1. Ba5Al5Sn in P-6m2, #187, r2SCAN-optimized geometry: PBEsol + Boltzmann transport with a constant mean free path (remark: not checked against measurements) orbital magnetoresistance with the field perpendicular to the current (three-axis average, field × mean free path = 100 T nm) 1.8 %, orbital magnetoresistance with the field perpendicular to the current (three-axis average, field × mean free path = 1000 T nm) 38 %, longitudinal orbital MR ratio [ρ(B) − ρ(0)]/ρ(0) at Bℓ = 100 T nm, three-axis mean 0.58 %, longitudinal orbital MR ratio [ρ(B) − ρ(0)]/ρ(0) at Bℓ = 1000 T nm, three-axis mean 10 %
2. HfV2H4 in I41/a, #88, r2SCAN-optimized geometry: r²SCAN + Boltzmann transport with a constant mean free path (remark: not checked against measurements) orbital magnetoresistance with the field perpendicular to the current (three-axis average, field × mean free path = 100 T nm) 1.4 %, orbital magnetoresistance with the field perpendicular to the current (three-axis average, field × mean free path = 1000 T nm) 41 %, longitudinal orbital MR ratio [ρ(B) − ρ(0)]/ρ(0) at Bℓ = 100 T nm, three-axis mean 0.91 %, longitudinal orbital MR ratio [ρ(B) − ρ(0)]/ρ(0) at Bℓ = 1000 T nm, three-axis mean 17 %
3. Mg3FeAl9Si5 in P-62m, #189, r2SCAN-optimized geometry: HSE06 + Boltzmann transport with a constant mean free path (remark: not checked against measurements) orbital magnetoresistance with the field perpendicular to the current (three-axis average, field × mean free path = 100 T nm) 2.0 %, orbital magnetoresistance with the field perpendicular to the current (three-axis average, field × mean free path = 1000 T nm) 69 %, longitudinal orbital MR ratio [ρ(B) − ρ(0)]/ρ(0) at Bℓ = 100 T nm, three-axis mean 1.1 %, longitudinal orbital MR ratio [ρ(B) − ρ(0)]/ρ(0) at Bℓ = 1000 T nm, three-axis mean 21 %
4. LuIr2 in Fd-3m, #227, r2SCAN-optimized geometry: r²SCAN + Boltzmann transport with a constant mean free path (remark: not checked against measurements) orbital magnetoresistance with the field perpendicular to the current (three-axis average, field × mean free path = 100 T nm) 4.7 %, orbital magnetoresistance with the field perpendicular to the current (three-axis average, field × mean free path = 1000 T nm) 87 %, longitudinal orbital MR ratio [ρ(B) − ρ(0)]/ρ(0) at Bℓ = 100 T nm, three-axis mean 1.3 %, longitudinal orbital MR ratio [ρ(B) − ρ(0)]/ρ(0) at Bℓ = 1000 T nm, three-axis mean 20 %
5. BaPdSi in P213, #198, r2SCAN-optimized geometry: HSE06 + Boltzmann transport with a constant mean free path (remark: not checked against measurements) orbital magnetoresistance with the field perpendicular to the current (three-axis average, field × mean free path = 100 T nm) 1.0 %, orbital magnetoresistance with the field perpendicular to the current (three-axis average, field × mean free path = 1000 T nm) 50 %, longitudinal orbital MR ratio [ρ(B) − ρ(0)]/ρ(0) at Bℓ = 100 T nm, three-axis mean 0.50 %, longitudinal orbital MR ratio [ρ(B) − ρ(0)]/ρ(0) at Bℓ = 1000 T nm, three-axis mean 17 %
6. Ag, r2SCAN-optimized geometry: HSE06 + Boltzmann transport with a constant mean free path (remark: not checked against measurements) orbital magnetoresistance with the field perpendicular to the current (three-axis average, field × mean free path = 100 T nm) 0.041 %, orbital magnetoresistance with the field perpendicular to the current (three-axis average, field × mean free path = 1000 T nm) 2.2 %, longitudinal orbital MR ratio [ρ(B) − ρ(0)]/ρ(0) at Bℓ = 100 T nm, three-axis mean 0.082 %, longitudinal orbital MR ratio [ρ(B) − ρ(0)]/ρ(0) at Bℓ = 1000 T nm, three-axis mean 4.3 %
7. Ti2CdC MAX phase, r2SCAN-optimized geometry: r²SCAN+SOC + Boltzmann transport with a constant mean free path (remark: not checked against measurements) orbital magnetoresistance with the field perpendicular to the current (three-axis average, field × mean free path = 100 T nm) 2.8 %, orbital magnetoresistance with the field perpendicular to the current (three-axis average, field × mean free path = 1000 T nm) 75 %, longitudinal orbital MR ratio [ρ(B) − ρ(0)]/ρ(0) at Bℓ = 100 T nm, three-axis mean 0.54 %, longitudinal orbital MR ratio [ρ(B) − ρ(0)]/ρ(0) at Bℓ = 1000 T nm, three-axis mean 9.1 %
8. Pd5TlSe in P4/mmm, #123, r2SCAN-optimized geometry: HSE06 + Boltzmann transport with a constant mean free path (remark: not checked against measurements) orbital magnetoresistance with the field perpendicular to the current (three-axis average, field × mean free path = 100 T nm) 1.4 %, orbital magnetoresistance with the field perpendicular to the current (three-axis average, field × mean free path = 1000 T nm) 40 %, longitudinal orbital MR ratio [ρ(B) − ρ(0)]/ρ(0) at Bℓ = 100 T nm, three-axis mean 0.61 %, longitudinal orbital MR ratio [ρ(B) − ρ(0)]/ρ(0) at Bℓ = 1000 T nm, three-axis mean 15 %
9. NaBa2O in Cmme, r2SCAN structure, axes a < c < b: LAK + Boltzmann transport with a constant mean free path (remark: not checked against measurements; without dispersion, so weakly bound layers or chains may lie too far apart) orbital magnetoresistance with the field perpendicular to the current (three-axis average, field × mean free path = 100 T nm) 1.9 %, orbital magnetoresistance with the field perpendicular to the current (three-axis average, field × mean free path = 1000 T nm) 48 %, longitudinal orbital MR ratio [ρ(B) − ρ(0)]/ρ(0) at Bℓ = 100 T nm, three-axis mean 0.83 %, longitudinal orbital MR ratio [ρ(B) − ρ(0)]/ρ(0) at Bℓ = 1000 T nm, three-axis mean 18 %
10. Pd2As in P-62m, r2SCAN structure: HSE06 + Boltzmann transport with a constant mean free path (remark: not checked against measurements) orbital magnetoresistance with the field perpendicular to the current (three-axis average, field × mean free path = 100 T nm) 1.9 %, orbital magnetoresistance with the field perpendicular to the current (three-axis average, field × mean free path = 1000 T nm) 55 %, longitudinal orbital MR ratio [ρ(B) − ρ(0)]/ρ(0) at Bℓ = 100 T nm, three-axis mean 0.77 %, longitudinal orbital MR ratio [ρ(B) − ρ(0)]/ρ(0) at Bℓ = 1000 T nm, three-axis mean 15 %
11. LaGa2 in P6/mmm, r2SCAN structure: PBEsol + Boltzmann transport with a constant mean free path (remark: not checked against measurements; the lattice has imaginary phonons at 295 K in one or more functionals) orbital magnetoresistance with the field perpendicular to the current (three-axis average, field × mean free path = 100 T nm) 0.63 %, orbital magnetoresistance with the field perpendicular to the current (three-axis average, field × mean free path = 1000 T nm) 24 %, longitudinal orbital MR ratio [ρ(B) − ρ(0)]/ρ(0) at Bℓ = 100 T nm, three-axis mean 0.30 %, longitudinal orbital MR ratio [ρ(B) − ρ(0)]/ρ(0) at Bℓ = 1000 T nm, three-axis mean 14 %
12. ScRh6P4 in P-6, #174, r2SCAN-optimized geometry: r²SCAN+SOC + Boltzmann transport with a constant mean free path (remark: not checked against measurements) orbital magnetoresistance with the field perpendicular to the current (three-axis average, field × mean free path = 100 T nm) 1.1 %, orbital magnetoresistance with the field perpendicular to the current (three-axis average, field × mean free path = 1000 T nm) 31 %, longitudinal orbital MR ratio [ρ(B) − ρ(0)]/ρ(0) at Bℓ = 100 T nm, three-axis mean 0.43 %, longitudinal orbital MR ratio [ρ(B) − ρ(0)]/ρ(0) at Bℓ = 1000 T nm, three-axis mean 11 %